Simulation summary

amorphous In-Ga-Zn oxide (In:Ga:Zn = 2:1:1), O atom (bonded to 2 In and 1 Ga; 3.49 Å from the defect) at an O vacancy holding one H (charge -1; as H on metal; the missing O was bonded to 2 In and 2 Zn; nearest metals Zn at 1.5 Å, Zn at 2.1 Å, In at 2.5 Å, In at 2.5 Å and In at 2.9 Å) | r²SCAN (remark: not checked against measurements; a learned potential made the glass; it may ionize in a larger cell; metals trap two of the electrons, and in HSE06 such forms are almost never as stable as charge +1; includes a lasting rearrangement of the glass; without the cell's charged background, about 0.2 eV higher per unit of positive charge; with the core hole its sign may differ) | initial-state O 1s binding energy relative to the average for oxygen in the defect-free film -0.25 eV | O 1s binding energy shift in the initial-state approximation, relative to the same atom without the defect 0.02 eV
TiN(111), with a full layer of O in the places of the next N, and H on one O in three, reaction OH* + BuPO3H2 → O2P(OH)Bu* + H2O (BuPO3H2 = butylphosphonic acid), 0.93 nm² cell | RPBE//r2SCAN+rVV10 (remark: not checked against measurements) | reaction energy to the fully separated products, referenced to the separated reactants 0.62 eV
amorphous SiO2 with 4.1 OH per nm², reaction O-H* + MoO2Br2 → O-MoO2Br* + HBr at a full inhibitor layer of acetic acid (bound by AcOH + OH* → C2H3O2* + H2O; 3.4 per nm²), 1.45 nm² cell, gas at 10 Pa | transition-state theory on r2SCAN+rVV10 (remark: not checked against measurements; one patch of a glass that a learned potential made; the slab has a lower form; with estimated vibrations) | log10 of the net rate per site in s⁻¹ at 250 °C, for this reaction in the absence of competing ones -6.8 | log10 of the net rate per site in s⁻¹ at 400 °C, for this reaction in the absence of competing ones -5.5 | log10 of the net rate per site in s⁻¹ at 550 °C, for this reaction in the absence of competing ones -4.6
4H-SiC in P63mc, interstitial C next to interstitial F, 4H polytype, charge -2, spin 1/2, about Cs symmetry, nucleus: Si with 4 C at 1.84 to 1.89 Å, 4.39 Å from the atom with the most spin, mean of 2 alike | HSE | Voronoi spin population of the atom 0.014 electrons | s-projected spin magnetization within the atom's PAW sphere 0.003 electrons | PAW-sphere p spin population of the atom 0.005 electrons | d-projected spin magnetization within the atom's PAW sphere 0.001 electrons
gaseous GeMe3(SiMe3), name: trimethyl(trimethylsilyl)germane | ωB97M-V//ωB97X-D3(BJ) | proportion of Ge 4p character in the vertically ionised molecular orbital 30 % | proportion of Si 3p character in the vertically ionised molecular orbital 27 % | proportion of C 2p character in the vertically ionised molecular orbital 24 % | proportion of H 1s character in the vertically ionised molecular orbital 11 % | rms radius of the orbital vacated by ionization without geometry relaxation 2.1 angstrom
hydroxylated (-111) face of monoclinic-phase ZrO2 bearing 4.5 bridging OH groups per square nanometer, O atom (in C4H10O3P; bonded to H and P, and to Zr of the surface; donating an H bond to O) of reacted BuPO3H2 (split into C4H10O3P (on Zr) and H (on O)), areal coverage of 0.75 per square nanometer | r2SCAN+rVV10 (remark: other products may be lower) | interatomic distance between bonded O and H atoms 1.00 angstrom | interatomic distance between bonded O and P atoms 1.63 angstrom | d(O–Zr_surf) 2.52 angstrom | donated H-bond length (H···O) 1.73 angstrom | height above the topmost non-hydrogen atom of the adsorbate-free surface 0.6 angstrom
Ti(CH3CH(CH3)O)4 adsorbed on Si-terminated C54-TiSi2(111) precovered with 8.8 Si per nm², simulation cell of 1.82 nm² in the surface plane | rev-vdW-DF2 (remark: the search may have missed a lower arrangement of the layer) | q_ads (Bader) -0.16 e | work function shift upon adsorption -1.30 eV | wavenumber of the stiffest harmonic adsorbate mode 3027 cm-1
hydroxylated rutile SnO2(110), with 4.7 terminal OH and 4.7 bridging OH per nm², after adsorbing 0.8 HCl per nm², lateral cell area of 1.29 nm² | r2SCAN+rVV10 (remark: from a provisional projection; sensitive to the slab's thickness) | ICOHP(H-O), mean for added H bonded to 1 O -8.06 eV | ICOBI-derived mean bond order of H–O bonds formed by added H having 1 O in the first coordination shell 0.60